First-principles data

Crystal; System; Functional; Remark; net Ru gain per ALD cycle at a substrate temperature of 100 °C [atoms/nm²]; net Ru gain per ALD cycle at a substrate temperature of 200 °C [atoms/nm²]; net Ru gain per ALD cycle at a substrate temperature of 300 °C [atoms/nm²]; net Ru gain per ALD cycle at a substrate temperature of 400 °C [atoms/nm²]
thermal atomic layer deposition of ruthenium from Ru(2,4-dimethylpentadienyl)2 and HCOOH on the Ru(0001) surface; doses: 10 Pa for 2 s then 100 Pa for 10 s, with 5 s purges, dmpd: 2,4-dimethylpentadienyl; a mean-field microkinetic model on RPBE//rev-vdW-DF2 (worse than guessing on published processes); "this model missed its lab check; the model has no sink for the precursor's carbon, so any that stays limits growth; no growth of Ru; that may be false, as this functional puts deposition too far uphill"; 0.00; 0.00; 0.00; 0.00